Formula  Case  Functional  Remark  1/κ_defective − 1/κ_pristine at 300 K [m K/kW]
beta-Si3N4  H at an interstitial site, charge state +1, free-carrier scattering neglected, defect concentration 1 × 10²⁰ cm⁻³, directionally averaged  PBEsol (partly with r2SCAN force constants) + T-matrix and Boltzmann transport  the same calculation in r2SCAN missed its lab check on dopants that give free carriers; the defect's scattering is probably a little low; this method makes the pure crystal's conductivity far too high  0.98